DFT results

Compound  Symmetry  System  Theory  Remark  Bond length C-Si (at the defect, 64-site cell, one k-point) [Å]
zinc-blende AlAs  F-43m  C on As's site next to Si on Al's site, charge 0, C3v symmetry  HSE06 at r2SCAN's lattice  further local modes may be missing  1.913